Simulation summary

Calculations on Mg-site In ($\mathrm{In_{Mg}}$) in rhombohedral MgPtO$_{3}$ [R3c] (site fraction 1/8) with r²SCAN (remark: doubtful: the moment doesn't fit the electron count, so bands are partly filled on this k-mesh) yield a reflectance at 589 nm of 32.84 %, a refractive index at 589 nm of 3.626, an extinction coefficient at 589 nm of 0.444, a refractive index at 193 nm of 1.204 and an extinction coefficient at 193 nm of 1.188.
Calculations on tetragonal WFe$_{3}$Si$_{2}$ [P4/mmm] with GGA-PBEsol yield a reflectance at 589 nm of 54.39 % and a refractive index at 193 nm of 2.396.
With SCAN, we obtain for tetragonal TaAg$_{3}$ [P4/mmm] a reflectance at 589 nm of 58.92 %, a refractive index at 589 nm of 2.845, an extinction coefficient at 589 nm of 3.594, a refractive index at 193 nm of 1.199 and an extinction coefficient at 193 nm of 1.943.
Calculations on cubic SrAu$_{4}$In [F$\bar{4}$3m] with GGA-PBEsol yield a reflectance at 589 nm of 65.69 %, a refractive index at 589 nm of 1.901, an extinction coefficient at 589 nm of 3.708 and an extinction coefficient at 193 nm of 1.496.
Calculations on a neutral N vacancy in HfTiN2 [I41/amd] (32-atom cell) with r²SCAN yield a reflectance at 589 nm of 72.86 %, a refractive index at 589 nm of 0.916, an extinction coefficient at 589 nm of 3.135, a refractive index at 193 nm of 2.304 and an extinction coefficient at 193 nm of 1.487.
Calculations on tetragonal V$_{4}$GaSi [P4/mmm] with GGA-PBEsol yield a reflectance at 589 nm of 55.38 %, a refractive index at 589 nm of 4.140, a refractive index at 193 nm of 1.847 and an extinction coefficient at 193 nm of 2.129.
With GGA-PBEsol, we obtain for hexagonal ZrPtAl [P$\bar{6}$2m] (remark: doubtful: the cells may differ in a second way, such as a distortion that only some of them made, so their differences needn't come from the stated change) a reflectance at 589 nm of 55.34 %, a refractive index at 589 nm of 3.573, an extinction coefficient at 589 nm of 3.330, a refractive index at 193 nm of 1.504 and an extinction coefficient at 193 nm of 2.170.
With r²SCAN, we obtain for orthorhombic NbVMo$_{2}$Pt$_{8}$ [Fmmm] a reflectance at 589 nm of 59.61 %, a refractive index at 193 nm of 1.226 and an extinction coefficient at 193 nm of 2.227.
Calculations on orthorhombic NbWMo$_{2}$Si$_{2}$Ge$_{6}$ [Imm2] with revTPSS yield a reflectance at 589 nm of 56.56 %, a refractive index at 589 nm of 5.398, an extinction coefficient at 589 nm of 2.961, a refractive index at 193 nm of 2.079 and an extinction coefficient at 193 nm of 3.948.
Calculations on Cd-site Nb ($\mathrm{Nb_{Cd}}$) in černýite (CCdTS) (site fraction 1/4) with r²SCAN yield a reflectance at 589 nm of 26.68 %, a refractive index at 589 nm of 2.754, an extinction coefficient at 589 nm of 0.966, a refractive index at 193 nm of 2.066 and an extinction coefficient at 193 nm of 1.768.
Calculations on tetragonal LiCu$_{2}$AgCl$_{4}$ [I$\bar{4}$] with GGA-PBEsol yield a reflectance at 589 nm of 12.95 %, a refractive index at 589 nm of 2.108, an extinction coefficient at 589 nm of 0.160, a refractive index at 193 nm of 2.181 and an extinction coefficient at 193 nm of 0.809.
Calculations on Zr-site Sc ($\mathrm{Sc_{Zr}}$) in monoclinic ZrTeSe$_{4}$ [P2/m] (site fraction 1/4) with rev-vdW-DF2 yield a reflectance at 589 nm of 50.65 %, a refractive index at 589 nm of 4.227, an extinction coefficient at 589 nm of 2.635, a refractive index at 193 nm of 1.248 and an extinction coefficient at 193 nm of 1.585.
With r²SCAN, we obtain for orthorhombic Sc$_{3}$CuZn$_{2}$CdSi$_{2}$ [Amm2] a reflectance at 589 nm of 53.17 %, a refractive index at 589 nm of 4.059, an extinction coefficient at 589 nm of 3.013, a refractive index at 193 nm of 1.283 and an extinction coefficient at 193 nm of 2.440.
With rev-vdW-DF2, we obtain for monoclinic ordered Ta$_{0.5}$Nb$_{0.5}$Se$_{0.25}$S$_{2.75}$ [Pm] a reflectance at 589 nm of 46.20 %, a refractive index at 589 nm of 4.466, an extinction coefficient at 589 nm of 1.824, a refractive index at 193 nm of 1.569 and an extinction coefficient at 193 nm of 2.204.
Calculations on Cu2ZnSnSe4 [Fmm2] with r²SCAN yield a reflectance at 589 nm of 24.95 %, a refractive index at 589 nm of 2.808, an extinction coefficient at 589 nm of 0.681, a refractive index at 193 nm of 2.307 and an extinction coefficient at 193 nm of 1.999.
With GGA-PBEsol, we obtain for tetragonal Y$_{6}$AgAuZn$_{4}$ [I4/mmm] a reflectance at 589 nm of 56.56 %, a refractive index at 589 nm of 2.369, an extinction coefficient at 589 nm of 3.235, a refractive index at 193 nm of 1.498 and an extinction coefficient at 193 nm of 2.088.
Calculations on Hf3Zr2WSi6C12 [P31m] with r²SCAN yield a reflectance at 589 nm of 28.73 %, a refractive index at 589 nm of 3.045, an extinction coefficient at 589 nm of 0.854, a refractive index at 193 nm of 2.649 and an extinction coefficient at 193 nm of 2.211.
With LAK, we obtain for a neutral Si interstitial in alpha-cristobalite SiO2 [P41212] (24-atom cell) a reflectance at 589 nm of 4.574 %, a refractive index at 589 nm of 1.536, an extinction coefficient at 589 nm of 0.085, a refractive index at 193 nm of 1.698 and an extinction coefficient at 193 nm of 0.156.
With GGA-PBEsol, we obtain for MgCd3Te4 [Pm-3m] a reflectance at 589 nm of 42.58 %, a refractive index at 589 nm of 4.611, an extinction coefficient at 589 nm of 0.798, a refractive index at 193 nm of 1.280 and an extinction coefficient at 193 nm of 2.260.
Calculations on triclinic Mg$_{3}$ZnCd$_{2}$S$_{4}$Se$_{2}$ [P1] with SCAN0 yield a reflectance at 589 nm of 12.85 %, a refractive index at 589 nm of 2.118, an extinction coefficient at 589 nm of 0.000, a refractive index at 193 nm of 2.733 and an extinction coefficient at 193 nm of 0.940.
Calculations on tetragonal Rb$_{2}$CuAuCl$_{6}$ [I4/mmm] with r²SCAN (remark: doubtful: two programs disagree under PBEsol) yield a reflectance at 589 nm of 13.01 % and an extinction coefficient at 589 nm of 0.796.
Calculations on monoclinic scandium arsenate (ScAsO$_{4}$) [P2$_{1}$/c] with HSE06+BSE yield a reflectance at 589 nm of 13.21 % and a refractive index at 589 nm of 2.142.
With GGA-PBEsol, we obtain for IrSn2Pb2 [Pnc2] a reflectance at 589 nm of 62.97 %, a refractive index at 193 nm of 0.742 and an extinction coefficient at 193 nm of 2.281.
With r²SCAN, we obtain for trigonal Ta$_{2}$Nb [P$\bar{3}$m1] a reflectance at 589 nm of 47.12 %, an extinction coefficient at 589 nm of 2.550, a refractive index at 193 nm of 1.151 and an extinction coefficient at 193 nm of 3.076.
Calculations on monoclinic La$_{2}$Pd$_{5}$Pt$_{3}$Al$_{6}$ [Pm] with GGA-PBEsol yield a reflectance at 589 nm of 57.92 %, a refractive index at 589 nm of 1.672, an extinction coefficient at 589 nm of 2.959 and an extinction coefficient at 193 nm of 1.604.
With HLE17, we obtain for N-site C ($\mathrm{C_{N}}$) (next to 3 Nb and 3 Ta) in trigonal TaNbVN$_{3}$ [P3m1] (dopant: C, 8.33%) a reflectance at 589 nm of 44.64 %, a refractive index at 589 nm of 3.868, an extinction coefficient at 589 nm of 2.062, a refractive index at 193 nm of 2.057 and an extinction coefficient at 193 nm of 2.678.
Calculations on cubic AlIrCo$_{4}$ [F$\bar{4}$3m] with GGA-PBEsol yield a reflectance at 589 nm of 62.31 %, a refractive index at 589 nm of 3.292, an extinction coefficient at 589 nm of 4.065, a refractive index at 193 nm of 1.879 and an extinction coefficient at 193 nm of 1.711.
With SCAN, we obtain for tetragonal ZrVN$_{2}$ [P4/mmm] a reflectance at 589 nm of 17.37 %, a refractive index at 589 nm of 2.172, an extinction coefficient at 589 nm of 0.673, a refractive index at 193 nm of 2.522 and an extinction coefficient at 193 nm of 1.480.
With LAK, we obtain for Ag4TeSe2S3 [C2/m] a reflectance at 589 nm of 30.09 %, a refractive index at 589 nm of 2.793, an extinction coefficient at 589 nm of 1.262, a refractive index at 193 nm of 1.223 and an extinction coefficient at 193 nm of 1.519.
With WC, we obtain for tetragonal ordered Ag$_{2}$Te$_{0.5}$Se$_{2.5}$ [I4/m] a reflectance at 589 nm of 63.61 %, a refractive index at 589 nm of 2.487, an extinction coefficient at 589 nm of 3.895, a refractive index at 193 nm of 1.095 and an extinction coefficient at 193 nm of 1.577.
With HSE06+BSE, we obtain for cubic lutetium stannate (Lu$_{2}$Sn$_{2}$O$_{7}$) [Fd$\bar{3}$m] a reflectance at 589 nm of 12.56 % and a refractive index at 589 nm of 2.098.
Calculations on BaSrTaNbO6 [F-43m] with GGA-PBEsol (remark: doubtful: two programs disagree under PBEsol) yield a reflectance at 589 nm of 3.192 %, a refractive index at 589 nm of 0.977, an extinction coefficient at 589 nm of 0.358 and an extinction coefficient at 193 nm of 1.472.